HfZrO4 [Pc], Ag on Hf's site, polar orthorhombic phase, Hf and Zr in alternate (001) planes, charge -1 | r2SCAN (remark: such values missed their lab check) | initial-state O 1s BE shift vs. pristine bulk (one atom at 2.0 Å from the defect center, lower-valued of 2 distinct environments there) 0.48 eV | O 1s BE shift vs. defect-free bulk in the initial-state approximation (single atom 2.0 Å from the defect centre, higher-valued of 2 environments at this distance) 0.62 eV | initial-state O 1s BE shift vs. pristine bulk (one atom at 2.1 Å from the defect center, lower-valued of 2 distinct environments there) 0.26 eV | O 1s BE shift vs. defect-free bulk in the initial-state approximation (single atom 2.1 Å from the defect centre, higher-valued of 2 environments at this distance) 0.47 eV | O 1s binding energy shift relative to defect-free bulk in the initial-state approximation (single atom 2.4 Å from the defect centre) -0.51 eV | O 1s binding energy shift relative to defect-free bulk in the initial-state approximation (single atom 2.6 Å from the defect centre) -0.71 eV
cubic yttria, complex formed by a vacancy on the oxygen sublattice and yttrium-site germanium (VO–GeY), Y site (6 × O, 2.25–2.33 Å), q = -3 | r2SCAN (remark: such values missed their lab check) | O 1s binding energy shift relative to defect-free bulk in the initial-state approximation (single atom 2.3 Å from the defect centre) -0.33 eV | O 1s binding energy shift relative to defect-free bulk in the initial-state approximation (single atom 3.1 Å from the defect centre) -1.27 eV | O 1s binding energy shift relative to defect-free bulk in the initial-state approximation (single atom 3.3 Å from the defect centre) -1.55 eV | O 1s binding energy shift relative to defect-free bulk in the initial-state approximation (single atom 3.4 Å from the defect centre) -1.54 eV | O 1s binding energy shift relative to defect-free bulk in the initial-state approximation (single atom 3.6 Å from the defect centre) -0.54 eV | initial-state chemical shift of the O 1s binding energy with respect to the defect-free host, averaged over 2 atoms located 3.7 Å from the center of the defect -0.57 eV
monoclinic zirconium dioxide [P2_1/c], complex formed by zirconium-site silicon and zirconium-site germanium (SiZr–GeZr), defect charge of 0 | r2SCAN (remark: such values missed their lab check) | O 1s BE shift vs. defect-free bulk in the initial-state approximation (single atom 2.9 Å from the defect centre, higher-valued of 2 environments at this distance) 0.42 eV | O 1s binding energy shift relative to defect-free bulk in the initial-state approximation (single atom 3.2 Å from the defect centre) -0.42 eV | initial-state O 1s BE shift vs. pristine bulk (one atom at 3.5 Å from the defect center, lower-valued of 2 distinct environments there) -0.65 eV | O 1s BE shift vs. defect-free bulk in the initial-state approximation (single atom 3.5 Å from the defect centre, higher-valued of 2 environments at this distance) 0.49 eV | O 1s binding energy shift relative to defect-free bulk in the initial-state approximation (single atom 3.7 Å from the defect centre) 0.43 eV | O 1s binding energy shift relative to defect-free bulk in the initial-state approximation (single atom 4.3 Å from the defect centre) -0.67 eV
monoclinic hafnia [P2_1/c], complex formed by hafnium-site lanthanum and hafnium-site aluminum (LaHf–AlHf), defect charge of -2 | r2SCAN (remark: such values missed their lab check) | O 1s binding energy shift relative to defect-free bulk in the initial-state approximation (single atom 4.3 Å from the defect centre) -0.64 eV